With DFT-r2SCAN, we obtain for Ni_Zn in ZnSe (zinc selenide) a distance between Ni and its nearest neighbor Se in the +1 charge state of 2.39 angstrom, a Ni off-site displacement, q = +1 of 0.07 angstrom, a distance between Ni and its nearest neighbor Se in the 0 charge state of 2.40 angstrom, a Ni off-site displacement, q = 0 of 0.11 angstrom, a distance between Ni and its nearest neighbor Se in the -1 charge state of 2.38 angstrom and a Ni off-site displacement, q = -1 of 0.03 angstrom.
With DFT-HSE06, we obtain for Ni_W in 2H-tungsten diselenide a distance between Ni and its nearest neighbor Se in the -2 charge state of 2.30 angstrom and a Ni off-site displacement, q = -2 of 0.68 angstrom.